First-principles data

ordered In0.5Al0.5As0.5Sb0.5(11-20) surface (space group R3m, no. 160), 8.7 Å thick film / GGA-PBEsol / VBM depth below vacuum: 4.96 eV
TaNbP2 (space group Pc) / LDA (remark: doubtful: it includes the strain energy of another functional's geometry) / NbP–TaP mixing energy (I41md endmembers as reference): -1.519 meV atom⁻¹
ordered Ta0.5Nb0.5C (space group P3m1, no. 156), tin incorporated on the tantalum sublattice, 1 in every 9 substituted / revPBE (remark: doubtful: it includes the strain energy of another functional's geometry) / energy of substitution: 3.33 eV
ordered Ga0.8Al0.2P0.2As0.8 (space group Imm2, no. 44) / HSE06@PBE / calculated band gap: 1.76 eV
Ag1 In3 Na2 S6(010) surface (space group C2/m, no. 12), 11.3 Å thick film / GGA-PBEsol / mean NN distance: 2.524 Å / height difference between the highest and lowest nuclei in the film: 10.15 Å / separation of the closest pair of atoms: 2.340 Å
O2 Pb1 Sn1 (space group P4mm, no. 99), ultrathin sheet, 2-layer stack / HSE06@PBE / calculated min. direct gap: 2.077 eV
Bi1 Lu1 O8 V2 (space group I-4, no. 82) / MACE-MPA-0 (machine-learned potential) / incompressibility: 140 GPa
N6 Ti5 Zr1(100) surface (space group C2/m, no. 12), 12.8 Å thick film / GGA-PBEsol / mean NN distance: 2.077 Å / height difference between the highest and lowest nuclei in the film: 10.88 Å / separation of the closest pair of atoms: 2.011 Å
ordered Sc0.75Al0.25N (space group P-43m, no. 215), neutral aluminum-on-scandium antisite defect, 32-atom supercell, elemental reference states / LDA / formation enthalpy: 0.79 eV
indium(III) phosphide (InP) (space group I-4m2, no. 119), +2% biaxial strain in the (001) plane / GGA-PBEsol / calculated largest energy gap near the Fermi level: 0.364 eV / calculated E_gap (HOMO-LUMO): 0.364 eV [experiment: unstrained InP (sphalerite, F-43m): band gap = 1.3 eV]
Mo3 W4 (space group I4/mmm, no. 139) / r2SCAN+SOC / average DOS within approximately ±0.4 eV of the Fermi level: 0.480 states/eV per atom
stannous oxide (SnO) (space group Pnma, no. 62), ultrathin sheet, 3-layer stack / rVV10 / energy of cleavage: 0.40 J m⁻²